First-principles data

Compound; Space group; System; Functional; Remark; Result
carbon at the coincidence-lattice interface of molybdenum (110) with the tantalum-terminated (0001) face of WC-type TaN; -; one solute atom per 1.05 nm², matched at 15:14 surface cells, rotated by 0.4°, TaN strained by 1.4% and -0.7%; RPBE; "the same calculation in r2SCAN missed its lab check; an idealized interface, with no sites tried inside the TaN"; effect of solute on work of separation, per solute atom, Rice-Wang (positive = cohesion-enhancing, negative = embrittling), Mo-side fracture surface carrying the solute 0.53 eV
otherwise clean germanium (001)-(2×1) surface; -; reaction H* + Cl* → HCl(g) (recombinative desorption) at neighbouring atoms of two dimers in one row (Ge-H and Sn-Cl), 2.56 nm² cell; r²SCAN+rVV10; the saddle may be that of another motion; "transition-state interatomic distance of the H–Cl bond made in the reaction 1.29 Å; TS bond length of the Ge–H bond that is cleaved 3.73 Å; TS bond length of the Sn–Cl bond that is cleaved 3.02 Å; lower bound on the imaginary frequency of the transition state 163 cm-1"
WO3 (tungsten(VI) oxide); P2_1/c; Mg on the W site, in the growth that favours it most, with chemical potentials relative to the elements of -5.58 eV for Mg and -5.96 eV for W; r²SCAN with HSE06 band edges; not checked against measurements; defect formation energy E^f for a mid-gap Fermi level 5.39 eV
exchange reaction TaCl5(g) + AlI3(g) → TaCl4I(g) + AlClI2(g); -; -; collision-limit rate theory on PW6B95-D3(BJ)//ωB97X-D3(BJ); "not checked against measurements; no saddle was found, and the real rate may be far lower"; "upper bound on log10(k∞/cm³ molecule⁻¹ s⁻¹) at 100 °C -9.9; upper bound on log10(k∞/cm³ molecule⁻¹ s⁻¹) at 200 °C -9.8; upper bound on log10(k∞/cm³ molecule⁻¹ s⁻¹) at 300 °C -9.8; upper bound on log10(k∞/cm³ molecule⁻¹ s⁻¹) at 400 °C -9.7"
niobium-doped SnO2 (P42/mnm) with [Nb_Sn] = 8.6×10²⁰ cm⁻³ (3.12% of that sublattice); -; periodic array of neutral dopants, at the undoped r2SCAN lattice, no spin-orbit coupling; LAK on r²SCAN geometries; "the same calculation in HSE06 missed its lab check; dopant states pin the Fermi level, so the carrier count is an estimate"; "Burstein–Moss shift of the undoped host at the same electron concentration in the rigid-band approximation 0.624 eV; rigid-band conductivity effective mass of the pure host at the same free-electron density 0.307 mₑ; unscreened plasma energy Ep for an equal density of conduction electrons in the frozen band structure of the undoped crystal 1.08 eV"
a-GaZnO (Ga:Zn = 1:1); -; "O atom (bonded to 2 Ga and 1 Zn; 1.91 Å from the defect) at interstitial H (charge -1; as a hydroxyl; nearest metals Ga at 2.4 Å, Zn at 2.4 Å, Ga at 2.7 Å, Ga at 2.8 Å and Ga at 2.8 Å)"; r2SCAN meta-GGA; "not checked against measurements; a learned potential made the glass; metals trap two of the electrons, and in HSE06 such forms are almost never as stable as charge +1; includes a lasting rearrangement of the glass; without the cell's charged background, about 0.2 eV higher per unit of positive charge; with the core hole its sign may differ"; "ΔEB(O 1s, initial state) with respect to the pristine-film O average 0.06 eV; defect-induced initial-state shift in the O 1s binding energy of the same atom 0.44 eV"
amorphous HfO2 surface with an OH density of 6.7 nm⁻²; -; "tetrakis(dimethylamido)hafnium adsorbed on a full inhibitor layer of trichloro(propyl)silane (bound by Si(nPr)Cl3 + H* → SiC3H7Cl2* + HCl; 2.5 per nm²), 1.19 nm² cell"; transition-state theory on r²SCAN+rVV10; "not checked against measurements; one patch of a glass that a learned potential made; with estimated vibrations"; "Arrhenius activation energy Ea,des for desorption of the intact molecule, T = 250 °C 0.79 eV; log10 of the pre-exponential factor for molecular desorption in s⁻¹ at 250 °C 19.1; log10(k_des/s⁻¹) for molecular desorption at 150 °C 9.7; log10(k_des/s⁻¹) for molecular desorption at 250 °C 11.5; log10(k_des/s⁻¹) for molecular desorption at 350 °C 12.7"
Hf(OEt)4 adsorbed on bare Cu2O(111); -; coverage 0.81 per nm², intact; r²SCAN+rVV10; -; "shortest Hf_ads–O_surf bond distance 2.10 Å; shortest O_ads–Cu_surf bond distance 1.86 Å; largest adsorption-induced change in Hf-O bond length 0.205 Å; largest adsorption-induced change in C-O bond length 0.047 Å"
amorphous In-Ga-Zn-O (In:Ga:Zn = 4:2:3); -; "H atom (of a hydroxyl; nearest O at 0.982 and 1.96 Å; its O has Zn at 1.98 Å (which has 4 O), In at 2.17 Å (5 O), In at 2.58 Å (5 O)) at interstitial H (charge +1; as a hydroxyl; nearest metals Zn at 2.5 Å, In at 2.6 Å, In at 2.9 Å, In at 3.1 Å and Ga at 3.2 Å)"; r2SCAN meta-GGA; "such values missed their lab check, which had only other elements; a learned potential made the glass"; "C_Q(²H) 0.245 MHz; electric-field-gradient (EFG) asymmetry η 0.06"
gaseous Sn(iPr)(NMe2)3; -; name: tris(dimethylamido)(isopropyl)tin; ωB97M-V//ωB97X-D3(BJ); -; "Sn 5p component of the MO hosting the attached electron after geometry relaxation of the anion 33 %; N 2p component of the MO hosting the attached electron after geometry relaxation of the anion 29 %; Sn 5s component of the MO hosting the attached electron after geometry relaxation of the anion 18 %; C 2p component of the MO hosting the attached electron after geometry relaxation of the anion 6 %; H 1s component of the MO hosting the attached electron after geometry relaxation of the anion 5 %; weight of the relaxed anion's excess-electron orbital outside the span of the occupied free-atom shells 5 %"
bare Cu(111); -; "HfCl4 adsorbed on a full inhibitor layer of ethanethiol (bound by EtSH → C2H5S* + ½ H2; 6.1 per nm²), less one molecule per cell,, 1.48 nm² cell"; r²SCAN+rVV10; "not checked against measurements; the inhibitors move aside, over an unknown barrier"; molecular adsorption energy (negative if bound) -1.20 eV
diamond cubic silicon; -; complex formed by interstitial Li and a lattice vacancy, charge +1, spin 1, about Cs symmetry, nucleus: Si with 3 Si at 2.35 to 2.36 Å, 3.97 Å from the atom with the most spin; HSE06 hybrid DFT; "rough, as it's sensitive to the k-mesh; the isotropic part lacks core polarization"; "²⁹Si isotropic hyperfine coupling constant 18.6 MHz; ²⁹Si dipolar hyperfine coupling T (A∥ = a_iso + 2T) 10.2 MHz"
gas-phase reaction BBr3(PH3) → BBr3 + PH3; -; -; a collision-limit estimate on CCSD(T)//PBE0-D3(BJ); "not checked against measurements; at the collision or kT/h limit"; log10 of an upper bound on the high-pressure rate constant in s⁻¹ at 300 °C 13.1
cubic boron nitride; -; complex formed by interstitial H and C on the N site, charge 0; r2SCAN meta-GGA; -; "q_Bader(B) for one atom 2.6 Å from the defect center 2.19 e; avg. Bader charge (2 N sites, 2.9 Å from defect center) -2.19 e; avg. Bader charge (2 N sites, 3.0 Å from defect center) -2.19 e"
breaking of the Si-N bond in a cluster model of SiCN, Si(NH2)3-N(CH3)2, on reaction with HF2⁻ in the aqueous phase; -; 3 further explicit waters, etchant at 1 mol/L, associative path; r²SCAN-D4/SMD//B3LYP-D4; "this method missed its lab check; ωB97M-V's Si-N barriers are far below those from measured etch rates"; "ΔG‡(25 °C, largest rise from reactants or any earlier minimum) 20.2 kJ mol⁻¹; common logarithm of the transition-state theory (TST) rate per bond per second in 1 molar etchant at 25 °C 9.3"
amorphous In-Ga-Zn-O (In:Ga:Zn = 3:2:1); -; In atom (bonded to 5 O at 2.03 to 2.44 Å), defect-free, quenched sample 2; r²SCAN with semicore states; "such values missed their lab check, which had only other elements; a learned potential made the glass"; C_Q(¹¹⁵In) -289 MHz
gas-phase reaction TiCl3(NMe2) → TiHCl3 + MeN=CH2; -; -; PBE0-D3(BJ); not checked against measurements; "ΔrH(298 K) 247.2 kJ mol⁻¹; reaction entropy at a temperature of 298 K and a pressure of 1 bar 163 J/(mol K)"
gaseous Cr(CO)3; -; name: tricarbonylchromium; r²SCAN-D4//ωB97X-D3(BJ); "not checked against measurements; a ground state's spin is unsure"; "EA_vert 1.42 eV; adiabatic electron affinity (EA_a) 1.62 eV; anion VDE 1.65 eV"
zinc-blende aluminum arsenide; F-43m; Al vacancy, charge -3, no free-carrier scattering, 1e20 defects/cm³; r²SCAN + T-matrix and Boltzmann transport; "this method missed its lab check on dopants that give free carriers; the defect's scattering is probably a little low; the change in the bonds probably reaches beyond the atoms calculated; a lower structure may have been missed; this charge state may not be the stable one"; "mean phonon-defect scattering rate τ⁻¹ at a frequency of 0.5 THz 0.060 ns⁻¹; mean phonon-defect scattering rate τ⁻¹ at a frequency of 1 THz 1.1 ns⁻¹; mean phonon-defect scattering rate τ⁻¹ at a frequency of 1.5 THz 7.1 ns⁻¹; mean phonon-defect scattering rate τ⁻¹ at a frequency of 2 THz 35 ns⁻¹; mean phonon-defect scattering rate τ⁻¹ at a frequency of 3 THz 99 ns⁻¹; mean phonon-defect scattering rate τ⁻¹ at a frequency of 4 THz 81 ns⁻¹"
amorphous In-Ga-Zn-O (In:Ga:Zn = 5:1:6); -; "Zn atom (bonded to 5 O; 3.77 Å from the defect) at an O vacancy (charge 0; the missing O was bonded to 2 In and 1 Ga; nearest metals Ga at 1.5 Å, In at 1.8 Å, Zn at 3.2 Å, In at 3.3 Å and Zn at 3.4 Å)"; r2SCAN meta-GGA; "such values missed their lab check; a learned potential made the glass; includes a lasting rearrangement of the glass"; "C_Q (e²qQ/h) of ⁶⁷Zn 11.4 MHz; electric-field-gradient (EFG) asymmetry η 0.58"
BiCl → Bi + Cl (gas phase); -; -; B2GP-PLYP-D3(BJ)//ωB97X-D3(BJ); not checked against measurements; energy required to break the bond at T = 0 K 3.06 eV
gas-phase reaction GeMe2(OH)2 → GeMe2(OH) + OH; -; -; a collision-limit estimate on PBE0-D3(BJ); not checked against measurements; "log10 of an upper bound on the high-pressure rate constant in s⁻¹ at 200 °C -29.4; log10 of an upper bound on the high-pressure rate constant in s⁻¹ at 300 °C -21.1; log10 of an upper bound on the high-pressure rate constant in s⁻¹ at 400 °C -15.2"
the aqueous cleavage of the Si-C bond of Si(OH)3-CH3 (a cluster model of a low-k organosilicate) by F⁻ with NH4⁺; -; 3 further explicit waters, etchant at 1 mol/L, its parts already together, an alternative to the lowest path found, dissociative path; r²SCAN-D4/SMD//B3LYP-D4; "this method missed its lab check; rough, as a constrained structure stands in for a saddle"; ΔG‡(25 °C, largest rise from reactants or any earlier minimum) 173.7 kJ mol⁻¹
gadolinium-doped wurtzite GaN (33.3% of cation sites); -; stress-free, one quasi-random Ga32Gd16N48 cell; r²SCAN+rVV10; -; "average effective coordination number of Ga 3.9; d_mean(Ga), bond length 1.975 Å; average effective coordination number of Gd 4.0; d_mean(Gd), bond length 2.262 Å; average effective coordination number of N 3.5; d_mean(N), bond length 2.022 Å"
F in place of one Al atom 5.4 Å below the Al-terminated Al3Ti(110) surface; -; F relaxes off the site; rev-vdW-DF2; -; "vertical position of F above the clean surface's outermost atoms -5.68 Å; displacement Δr of F from its nominal lattice site 1.11 Å; d_min(F–Al) 1.97 Å; d_min(F–Ti) 2.24 Å; partial charge on F from Bader analysis -0.96 e; Δr_max (host atoms) 0.16 Å"
amorphous InGaZnO4 generated with a cooling rate of 3 K/ps; -; "O atom (bonded to 1 In and 2 Ga; 2.62 Å from the defect) at an O vacancy (charge +2; the missing O was bonded to 1 In and 2 Ga; nearest metals Ga at 2.2 Å, In at 2.5 Å, Ga at 2.7 Å, Ga at 3.2 Å and In at 3.7 Å)"; r2SCAN meta-GGA; "such values missed their lab check; a learned potential made the glass; includes a lasting rearrangement of the glass"; "¹⁷O quadrupole coupling constant (C_Q) 5.34 MHz; electric-field-gradient (EFG) asymmetry η 0.14"
gallium-doped wurtzite Al0.67Sc0.33N (25% of cation sites); -; stress-free, one quasi-random Al20Sc16Ga12N48 cell; r²SCAN+rVV10; -; "a 3.273 Å; lattice constant c 5.078 Å"
W (tungsten); Im-3m; γ-line for a rigid shift of 1/2[1-11] on the (110) plane, under 3% compressive strain along the plane's normal, counting the work against that constant stress; RPBE on r²SCAN geometries; not checked against measurements; unstable stacking fault energy γ_usf with relaxation only normal to the slip plane 2003 mJ/m²
the gas-phase reaction [BH2I]2 → 2 BH2I; -; -; a collision-limit estimate on r²SCAN-D4//PBE0-D3(BJ); not checked against measurements; "log10 of an upper bound on the high-pressure rate constant in s⁻¹ at 200 °C 5.4; log10 of an upper bound on the high-pressure rate constant in s⁻¹ at 300 °C 7.6; log10 of an upper bound on the high-pressure rate constant in s⁻¹ at 400 °C 9.2"
interstitial Hf inside the layer in free-standing monolayer 1T-HfSe2; -; -; rev-vdW-DF2; "depends on the cell's size; the same atoms are lower as another defect; not checked against measurements"; binding energy of the free neutral atom to the sheet (positive if bound) 4.84 eV
ZrO2 in the amorphous state; -; reaction Zr-O + H2O → Zr-OH + H-O of one molecule with one Zr-O bond, at one 2.01 Å bond picked for a low transition state, with the attacked Zr bonded to 7 O, and the leaving O to 2 Zr at an angle of 150° to the bond; PBE0-D3(BJ) on r²SCAN+rVV10 geometries; "the same calculation in r2SCAN+rVV10 missed its lab check on reaction energies; a learned potential made the glass; other bonds change too; the search is unsure in glasses with a metal; the molecule falls apart with next to no barrier; the attacked bond doesn't fully break"; ΔE_rxn (vs. free molecule + empty glass, negative = favourable) -0.56 eV
amorphous TiO2 surface with an OH density of 4.1 nm⁻²; -; "reaction C4H9S* + H2O → BuSH + OH* at a full inhibitor layer of butanethiol (bound by BuSH + OH* → C4H9S* + H2O; 2.7 per nm²), 1.46 nm² cell, gas at 10 Pa"; transition-state theory on optB88-vdW//r²SCAN+rVV10; "r2SCAN+rVV10 missed its lab check on layers' densities and losses; one patch of a glass that a learned potential made; the loss may only thin the layer"; "log10 of the site-normalised net rate (s⁻¹) at 150 °C, parallel reactions not considered 3.1; log10 of the site-normalised net rate (s⁻¹) at 250 °C, parallel reactions not considered 2.9; log10 of the site-normalised net rate (s⁻¹) at 350 °C, parallel reactions not considered 2.7; log10 of the site-normalised net rate (s⁻¹) at 450 °C, parallel reactions not considered 2.5"